Simulation summary

crystal & symmetry & case & functional & result \\
\hline
Hf$_2$GeN & #194 & on the lattice of Ti2GeN & r2SCAN & avg. NN distance r$_{NN}$ 2.267 Å; average nearest-neighbor distance at the 3-coordinate Hf site 2.144 Å \\
Ti$_2$RhAl$_8$ & #123 & - & PBEsol & resistivity ρ at 300 K 20.7 micro-ohm cm \\
TlAsTe2 & R3m & - & LMBJ & conduction-band effective mass 0.21 m0 \\
Pb$_5$S$_3$Se$_2$ & #166 & - & WC & cell volume per atom 27.2 Å^3/atom \\